We ran r²SCAN+rVV10 on Ag4Ba3Bi4 (Immm) and found that its electrons per atom (filled shells, Ba 5p) is 6.0, its band centre from the Fermi level (filled shells, Ba 5p) is -13.91 eV, its electrons per atom (filled shells, Ag 4d) is 9.9, its band centre from the Fermi level (filled shells, Ag 4d) is -4.76 eV, its electrons per atom (filled shells, Bi 6s) is 1.8 and its band centre from the Fermi level (filled shells, Bi 6s) is -10.84 eV.
We ran DFT-r2SCAN on V3W (P4/mmm) and found that its nearest neighbours (V–V) is 2.63 Å and its nearest neighbours (V–W) is 2.63 Å.
When Co4In5Pd (P4/mmm) is calculated with DFT-r2SCAN, the electrons per atom (filled shells, In 5p) is 2.3 and the band centre from the Fermi level (filled shells, In 5p) is -4.06 eV.
We ran DFT-r2SCAN on CoAsTe (P21/c) and found that its plasma frequency is 1.23 eV, its rms Fermi velocity is 2.93 ×10⁵ m/s, its resistivity times mean free path is 103 ×10⁻¹⁶ Ω m², its lowest plasma frequency is 1.06 eV, its highest plasma frequency is 1.39 eV and its resistivity times mean free path along best axis is 90.2 ×10⁻¹⁶ Ω m².
We ran DFT-r2SCAN on Ca2Ga3GeIr4 (P-4m2) and found that its reflectance (450 nm) is 57 %, its reflectance (550 nm) is 60 %, its reflectance (633 nm) is 59 % and its reflectance (650 nm) is 58 %.
We ran DFT-r2SCAN on AlGaLi2S4 (I-4) and found that its nearest neighbours (Al–S) is 2.26 Å, its nearest neighbours (Ga–S) is 2.28 Å and its nearest neighbours (Li–S) is 2.43 Å.
We ran DFT-r2SCAN on IrPd2Sc3Sn3 (P-62m) and found that its mean Bader charge (Sc) is 1.60 e, its mean Bader charge (Ir) is -1.62 e, its mean Bader charge (Pd) is -1.46 e and its mean Bader charge (Sn) is -0.08 e.
When Cu3Li3MnO8 (R-3m) is calculated with DFT-r2SCAN, the formation energy is -1.4 eV/atom.
When AuMg2NNi (P4/mmm) is calculated with DFT-r2SCAN, the daylight through a 10 nm film is 24 %, the width of hyperbolic range is 0.00 eV and the mean interband ε2 from 800 to 2500 nm is 37.
When Cl8K2PbPu (P2/m) is calculated with r²SCAN+U, the field gradient Vzz (K) is 1.38 ×10²¹ V/m², the field gradient's asymmetry (K) is 0.45, the quadrupole coupling size (K) is 2.02 MHz, the highest NQR line (K) is 1.04 MHz, the field gradient Vzz (Pb) is -40.2 ×10²¹ V/m² and the field gradient's asymmetry (Pb) is 0.33.
We ran DFT-r2SCAN on AlV (Pmma) and found that its volume is 14 Å³/atom.
We ran DFT-r2SCAN on Hf5Ni2Ir (I4/mcm) and found that its permittivity at 633 nm (ε1) is -0.35 and its permittivity at 633 nm (ε2) is 21.
When Sc2NiGa (P4/mmm) is calculated with DFT-r2SCAN, the shear modulus is 45.5 GPa, the Young's modulus is 118 GPa, the Poisson ratio is 0.30, the density is 5.29 g/cm³, the hydrostatic bulk modulus is 99.0 GPa and the universal anisotropy index is 1.1.
We ran DFT-r2SCAN on CGeNb2 MAX phase and found that its interband ε2 (3 eV) is 17 and its interband ε2 (5 eV) is 11.
When AgAlMg2Se4 (I-42m) is calculated with r²SCAN+rVV10, the electron density of states mass is 0.19 m_e, the effective density of conduction states at 300 K is 2.2e+18 per cm³, the distance to the next conduction band is 0.71 eV, the hole mass is 2.5 m_e, the hole density of states mass is 5.9 m_e and the effective density of valence states at 300 K is 3.6e+20 per cm³.
When Au3CuLa3 (Imm2) is calculated with DFT-r2SCAN, the width of hyperbolic range is 0.00 eV and the mean interband ε2 from 800 to 2500 nm is 45.
When Co5PdS8 (F-43m) is calculated with DFT-r2SCAN, the nearest neighbours (Co–S) is 2.23 Å and the nearest neighbours (Pd–S) is 2.31 Å.
When MoRh6Zn5 (Cmmm) is calculated with DFT-r2SCAN, the colour CIELAB (L*) is 82, the colour CIELAB (a*) is 0.00, the colour CIELAB (b*) is 0.00 and the colour CIELAB (C*) is 0.00.
We ran r²SCAN+rVV10 shifted to the HSE06 gap on AgCl3NaRb (P2_1/m) and found that its refractive index at long wavelengths is 1.68, its electronic permittivity is 2.84, its refractive index at 589 nm is 1.71, its birefringence at long wavelengths is 0.016, its birefringence at 589 nm is 0.017 and its Abbe number is 36.
When LaPt2Zr2 (I4/mmm) is calculated with DFT-r2SCAN, the quadrupole coupling size (Zr) is 32.1 MHz and the highest NQR line (Zr) is 9.62 MHz.
We ran DFT-r2SCAN on Ca2Pd3Sn2 (R3m) and found that its reflectance (450 nm) is 43 %, its reflectance (550 nm) is 47 %, its reflectance (633 nm) is 38 % and its reflectance (650 nm) is 39 %.
When CoIrP (F-43m) is calculated with DFT-r2SCAN, the plasma frequency is 6.77 eV, the rms Fermi velocity is 8.04 ×10⁵ m/s and the resistivity times mean free path is 8.70 ×10⁻¹⁶ Ω m².
When Na2PaPuS4 (P2/m) is calculated with DFT-HSE06, the calculated band gap is 0.0 eV.
We ran DFT-r2SCAN on Ba2CuAu6Bi (C2/m) and found that its field gradient Vzz (Ba) is 2.57 ×10²¹ V/m², its field gradient's asymmetry (Ba) is 0.74, its quadrupole coupling size (Ba) is 14.7 MHz, its highest NQR line (Ba) is 7.99 MHz, its field gradient Vzz (Cu) is -3.82 ×10²¹ V/m² and its field gradient's asymmetry (Cu) is 0.19.